Calculated properties

Calculations on Sn₃Sb₂Se₆ (No. 162) (+1.5% [11-20]/[0001] shear strain) with PBEsol yield a calculated bandgap of 0.0 eV.
With DSH, we obtain for Cs2GeCl5Br (I4mm) (+3% uniaxial strain along [001]) a calculated bandgap of 5.3 eV.